| compound | symmetry | case | functional | volume per atom [Å³ per atom] |
|---|---|---|---|---|
| W<sub>3</sub>SnS<sub>7</sub>Se | P3m1 | - | rVV10 | 20 |
| Zn<sub>2</sub>CdAl<sub>2</sub> | I4/mmm | - | HSE | 19 |
| Cs2MgPbTe4 | I-42m | - | PET-OMat-S (machine-learned potential) | 42 |
| Ta<sub>5</sub>Pt | C2/m | (100)-plane biaxial strain: +0.75% | r²SCAN | 18 |
| TaNbAsP | Pc | +1% biaxial strain in the (010) plane | GGA-PBEsol | 17 |
| OsSi<sub>4</sub>P<sub>4</sub> | P1 | +1.5% axial strain in the [010] direction | GGA-PBEsol | 17 |
| Cs4Cu2AuAg | Pmm2 | - | r²SCAN | 41 |
| Al<sub>4</sub>N<sub>3</sub>P | P-43m | - | GGA-PBEsol | 13 |